DFT results

cubic CuRh2O4, at 3 GPa by PW91+U (remark: doubtful: the average over energy may be far from the value at the Fermi level itself, and can even change the other way) -> D(E) averaged from about 0.4 eV below to about 0.4 eV above EF 0.632 states/eV per atom, spin polarization near EF -29.85 %